Computed values

orthorhombic YAlC (space group Cmcm), (110) surface plane, film 13.0 angstroms in thickness by HSE06 hybrid DFT (remark: doubtful: it includes the strain energy of another functional's geometry) -> surface energy 2.25 J/m²
cubic Rb₂MgCdF₆ (space group Fm-3m), (110) surface plane, film 11.9 angstroms in thickness by HSE06 hybrid DFT -> electron affinity 3.34 eV
tetragonal YAuGa₆ (space group P4/mmm), neutral gold monovacancy, 32-atom supercell, referenced to the pure elements by DFT (PBEsol) -> formation energy 0.82 eV
tetragonal CrRh₂Co (space group I4/mmm), neutral carbon interstitial, simulation box of 32 atoms by r²SCAN+rVV10 -> density of states within about 0.4 eV of the Fermi level 1.073 states/eV per atom, spin polarisation near the Fermi level 8.99 %, net spin moment of the cell 34.48 μB, largest spin moment on one atom 2.557 μB